With PBE0-D3(BJ)//ωB97X-D3(BJ), we obtain for the gas-phase EI fragmentation CF3CH=CF2 + e⁻ → [CF2CHCF2]⁺ + F + 2e⁻ (parent molecule: 1,1,3,3,3-pentafluoropropene) a thermodynamic threshold energy at 0 K of 12.26 eV. With r2SCAN-D4//ωB97X-D3(BJ), we obtain for the gas-phase ion-pair formation e⁻ + Ru(chd)(CO)2 → Ru(chd)(CO)⁻ + CO⁺ + e⁻ (chd: 1,3-cyclohexadiene) (remark: not checked against measurements) a thermodynamic threshold energy at 0 K of 15.12 eV. Calculations on the gas-phase dissociative ionization e⁻ + ZnCl(OMe) → Zn(OMe) + Cl⁺ + 2 e⁻ with CCSD(T)//ωB97X-D3(BJ) (remark: not checked against measurements) yield a thermodynamic threshold energy at 0 K of 17.44 eV. With CCSD(T)//ωB97X-D3(BJ), we obtain for the electron-attachment-induced cleavage of vapor-phase PtOBr into neutral PtO and the atomic bromine anion (remark: not checked against measurements; some of this molecule's thresholds have a large triples correction; a ground state's spin is unsure) a thermodynamic threshold energy at 0 K of -0.47 eV. With B2GP-PLYP-D3(BJ)//ωB97X-D3(BJ), we obtain for the gas-phase dissociative ionization e⁻ + GaH2(NiPr2) → GaH(NiPr2) + H⁺ + 2 e⁻ (remark: not checked against measurements) a thermodynamic threshold energy at 0 K of 16.97 eV. With r2SCAN-D4//ωB97X-D3(BJ), we obtain for the gas-phase dissociative electron attachment e⁻ + Ga(CH2SiMe3)Cl2 → Ga(CH2SiMe3)Cl + Cl⁻ (remark: not checked against measurements) a thermodynamic threshold energy at 0 K of 0.76 eV. Calculations on the gas-phase dissociative electron attachment e⁻ + Cu(dmap)2 → Cu(dmap) + dmap⁻ (dmap: 1-dimethylamino-2-propoxo) with ωB97M-V//ωB97X-D3(BJ) (remark: not checked against measurements) yield a thermodynamic threshold energy at 0 K of 1.90 eV. With PBE0-D3(BJ)//ωB97X-D3(BJ), we obtain for the gas-phase dissociative ionization e⁻ + Ru(C2Me2)(CO)4 → Ru(CO)4 + MeC≡CMe⁺ + 2 e⁻ (C2Me2: 2-butyne) (remark: not checked against measurements) a thermodynamic threshold energy at 0 K of 10.22 eV. With B2GP-PLYP-D3(BJ)//ωB97X-D3(BJ), we obtain for the gas-phase dissociative electron attachment e⁻ + ZrF4(NHMe2) → ZrF3(NHMe2) + F⁻ (remark: not checked against measurements) a thermodynamic threshold energy at 0 K of 3.43 eV. Calculations on the gas-phase ion-pair formation e⁻ + BOCl → BO⁺ + Cl⁻ + e⁻ with ωB97M-V//ωB97X-D3(BJ) (remark: not checked against measurements) yield a thermodynamic threshold energy at 0 K of 14.65 eV. Calculations on dissociative ionization of gaseous MnI(CO)2 by electron impact to give MnI(CO) + CO⁺ + 2 e⁻ with ωB97M-V//ωB97X-D3(BJ) (remark: not checked against measurements) yield a thermodynamic threshold energy at 0 K of 14.86 eV. With ωB97M-V//ωB97X-D3(BJ), we obtain for the gas-phase dissociative ionization e⁻ + WF5(OSiMe3) → WF4(OSiMe3)⁺ + F + 2 e⁻ (remark: not checked against measurements) a thermodynamic threshold energy at 0 K of 12.34 eV.